{"formula": "CsInSn2Te6", "sg": "P-31m, no. 162", "xc": "hybrid DFT (HSE06)", "calculated Eg (direct) [eV]": 0.82}
{"formula": "Heusler ErPd2In", "xc": "DFT (r2SCAN)", "ΔEf [eV atom⁻¹]": -0.91}
{"formula": "Pr3Mg5Te8", "sg": "P3m1, no. 156", "xc": "DFT (r2SCAN)", "ρ [g/cm^3]": 4.83, "E_compound − E_competing phases [meV atom⁻¹]": 49, "density of states at the Fermi level [per eV per atom]": 0.31}
{"formula": "EuTh2MgP4", "sg": "R-3m", "xc": "DFT (r2SCAN)", "ΔEf [eV atom⁻¹]": -1.45}
{"formula": "RbNa2H3", "sg": "Immm, no. 71", "xc": "DFT (r2SCAN)", "ΔEf [eV atom⁻¹]": -0.26}
{"formula": "Cs2NiBr6", "sg": "Fm-3m, no. 225", "xc": "r2SCAN+rVV10", "mean atomic volume [A^3/atom]": 31.8}
{"formula": "Y2UTe6", "sg": "Immm, no. 71", "xc": "DFT (PBE)", "mean atomic volume [A^3/atom]": 31.7}
{"formula": "ilmenite-type NiMnO3", "case": "transition: Curie", "xc": "r2SCAN+U fit to orders", "Weiss constant from a fit to ordered spin states [K]": -181, "magnon bandwidth W from a fit to the energies of magnetic configurations [meV]": 77, "spin-wave stiffness D from energy mapping [meV Å²]": 520}
{"formula": "Sc4C3", "sg": "I-43d, no. 220", "xc": "r2SCAN+rVV10", "calculated Eg (direct) [eV]": 0.53}
{"formula": "MgSn2F6", "sg": "Pmn2_1, no. 31", "xc": "hybrid DFT (HSE06)", "calculated band-gap energy [eV]": 5.36}
{"formula": "AlGeSe", "sg": "R-3m, no. 166", "xc": "r2SCAN+rVV10", "calculated Eg (direct) [eV]": 1.21}
{"formula": "cubic perovskite strontium germanate", "xc": "DFT (r2SCAN)", "ε∞ (r2SCAN)": 4.25}